Simulation summary

Calculations on an O atom (bonded to 2 In and 1 Ga; to 3 In and 1 Ga without the defect; 2.23 Å from the defect) at an O vacancy (charge +2; the missing O was bonded to 2 In and 1 Zn; nearest metals Zn at 2.0 Å, In at 2.1 Å, In at 2.3 Å, Zn at 2.7 Å and Zn at 3.1 Å) in amorphous InGaZnO4 with HSE06 on r2SCAN geometries (remark: such values missed their lab check; a learned potential made the glass) yield a quadrupole coupling C_Q of ¹⁷O of 4.26 MHz.

With DFT (r2SCAN), we obtain for an O atom (bonded to 2 In and 2 Zn; 3.85 Å from the defect) at an O vacancy holding one H (charge -1; as H on metal; the missing O was bonded to 3 In and 1 Zn; nearest metals Zn at 1.8 Å, In at 1.8 Å, In at 2.2 Å, Zn at 2.9 Å and In at 3.2 Å) in amorphous In-Zn mixed oxide with a molar In-to-Zn ratio of 2:1 (remark: such values missed their lab check; a learned potential made the glass; it may ionize in a larger cell; metals trap two of the electrons, and in HSE06 such forms are almost never as stable as charge +1) a quadrupole coupling C_Q of ¹⁷O of 2.27 MHz and a field-gradient asymmetry η of 0.72.

Calculations on an O atom (bonded to 1 In, 1 Ga and 1 Zn at 1.86 to 2.19 Å) in amorphous In-Ga-Zn oxide (In:Ga:Zn = 1:1:2) (defect-free, quenched sample 4) with LAK on r2SCAN geometries (remark: such values missed their lab check; a learned potential made the glass; the sign means little, as η is near 1) yield a quadrupole coupling C_Q of ¹⁷O of -2.90 MHz.

With DFT (r2SCAN), we obtain for an O atom (bonded to 1 In, 1 Ga and 1 Zn; 3.09 Å from the defect) at interstitial H (charge -1; as H on metal; nearest metals Zn at 1.7 Å, In at 2.0 Å, Zn at 2.4 Å, Zn at 3.1 Å and Ga at 3.3 Å) in amorphous indium gallium zinc oxide with an atomic ratio of In:Ga:Zn = 1:1:4 (remark: such values missed their lab check; a learned potential made the glass; usually not the lowest form at this charge) a quadrupole coupling C_Q of ¹⁷O of 5.10 MHz and a field-gradient asymmetry η of 0.31.

With DFT (r2SCAN), we obtain for an O atom (bonded to 2 In and 2 Zn at 2.02 to 2.18 Å) in amorphous In-Zn mixed oxide with a molar In-to-Zn ratio of 1:1 (defect-free, quenched sample 4) (remark: such values missed their lab check; a learned potential made the glass) a quadrupole coupling C_Q of ¹⁷O of -2.37 MHz and a field-gradient asymmetry η of 0.22.

With LAK on r2SCAN geometries, we obtain for an O atom (bonded to 3 In and 1 Zn at 2.04 to 2.20 Å) in amorphous indium gallium zinc oxide with an atomic ratio of In:Ga:Zn = 3:1:1 (defect-free, quenched sample 1) (remark: such values missed their lab check; a learned potential made the glass) a quadrupole coupling C_Q of ¹⁷O of 1.52 MHz.

Calculations on an O atom (bonded to 1 In, 1 Ga and 1 Zn; 2.98 Å from the defect) at an O vacancy holding one H (charge +1; as H on metal; the missing O was bonded to 1 In and 2 Ga; nearest metals Ga at 1.8 Å, In at 2.2 Å, Ga at 2.9 Å, Ga at 3.4 Å and Ga at 3.6 Å) in amorphous indium gallium zinc oxide with an atomic ratio of In:Ga:Zn = 2:3:1 with LAK on r2SCAN geometries (remark: such values missed their lab check; a learned potential made the glass; includes a lasting rearrangement of the glass) yield a quadrupole coupling C_Q of ¹⁷O of 4.02 MHz.

With LAK on r2SCAN geometries, we obtain for an O atom (bonded to 2 In and 2 Ga at 1.93 to 2.22 Å) in amorphous indium gallium zinc oxide with an atomic ratio of In:Ga:Zn = 10:1:1 (defect-free, quenched sample 3) (remark: such values missed their lab check; a learned potential made the glass; the sign means little, as η is near 1) a quadrupole coupling C_Q of ¹⁷O of 1.36 MHz.

Calculations on an O atom (bonded to 3 In and 1 Zn at 2.12 to 2.29 Å) in amorphous In-Zn oxide (In:Zn = 5:1) (defect-free, quenched sample 2) with HSE06 on r2SCAN geometries (remark: such values missed their lab check; a learned potential made the glass; the sign means little, as η is near 1) yield a quadrupole coupling C_Q of ¹⁷O of -4.03 MHz.

With DFT (r2SCAN), we obtain for an O atom (bonded to 2 In and 1 Ga at 1.84 to 2.28 Å) in amorphous indium gallium zinc oxide with an atomic ratio of In:Ga:Zn = 2:1:3 (defect-free, quenched sample 2) (remark: such values missed their lab check; a learned potential made the glass; the sign means little, as η is near 1) a quadrupole coupling C_Q of ¹⁷O of -3.96 MHz and a field-gradient asymmetry η of 0.93.

Calculations on an O atom (bonded to 1 In, 1 Ga and 2 Zn; 3.45 Å from the defect) at interstitial H (charge +1; as a hydroxyl; nearest metals Ga at 2.5 Å, In at 2.7 Å, Zn at 2.7 Å, In at 2.9 Å and Ga at 2.9 Å) in amorphous indium gallium zinc oxide with an atomic ratio of In:Ga:Zn = 1:2:1 with LAK on r2SCAN geometries (remark: such values missed their lab check; a learned potential made the glass) yield a quadrupole coupling C_Q of ¹⁷O of 2.12 MHz.

With HSE06 on r2SCAN geometries, we obtain for an O atom (bonded to 1 In, 1 Ga and 2 Zn; 3.59 Å from the defect) at interstitial H (charge -1; as H on metal; nearest metals In at 1.8 Å, In at 2.5 Å, In at 2.9 Å, Zn at 3.3 Å and Zn at 3.5 Å) in amorphous indium gallium zinc oxide with an atomic ratio of In:Ga:Zn = 4:1:1 (remark: such values missed their lab check; a learned potential made the glass; usually not the lowest form at this charge; includes a lasting rearrangement of the glass) a quadrupole coupling C_Q of ¹⁷O of 3.04 MHz.

With HSE06 on r2SCAN geometries, we obtain for an O atom (bonded to 2 In and 2 Ga; 2.43 Å from the defect) at an O vacancy holding two H (charge 0; as two H on metals; the missing O was bonded to 3 In and 1 Zn; nearest metals Zn at 2.1 Å, In at 2.2 Å, In at 2.3 Å, In at 2.5 Å and Zn at 3.1 Å) in amorphous In-Ga-Zn oxide (In:Ga:Zn = 4:2:3) (remark: such values missed their lab check; a learned potential made the glass) a quadrupole coupling C_Q of ¹⁷O of 2.79 MHz.

Calculations on an O atom (bonded to 4 Zn; 3.40 Å from the defect) at interstitial H (charge -1; as H on metal; nearest metals Zn at 1.7 Å, In at 1.8 Å, In at 2.7 Å, Zn at 3.3 Å and In at 3.4 Å) in amorphous indium gallium zinc oxide with an atomic ratio of In:Ga:Zn = 1:3:6 with LAK on r2SCAN geometries (remark: such values missed their lab check; a learned potential made the glass; usually not the lowest form at this charge) yield a quadrupole coupling C_Q of ¹⁷O of -1.68 MHz.

With HSE06 on r2SCAN geometries, we obtain for an O atom (bonded to 1 In and 2 Ga; 2.75 Å from the defect) at an O vacancy holding two H (charge 0; as two H on metals; the missing O was bonded to 2 Ga and 1 Zn; nearest metals Ga at 1.7 Å, Zn at 2.0 Å, Ga at 2.0 Å, Ga at 3.1 Å and In at 3.4 Å) in amorphous In-Ga-Zn oxide (In:Ga:Zn = 1:3:2) (remark: such values missed their lab check; a learned potential made the glass) a quadrupole coupling C_Q of ¹⁷O of 5.23 MHz.

With DFT (r2SCAN), we obtain for an O atom (bonded to 2 In, 1 Ga and 1 Zn at 1.95 to 2.14 Å) in amorphous indium gallium zinc oxide with an atomic ratio of In:Ga:Zn = 2:1:2 (defect-free, quenched sample 4) (remark: such values missed their lab check; a learned potential made the glass; the sign means little, as η is near 1) a quadrupole coupling C_Q of ¹⁷O of 1.30 MHz and a field-gradient asymmetry η of 0.98.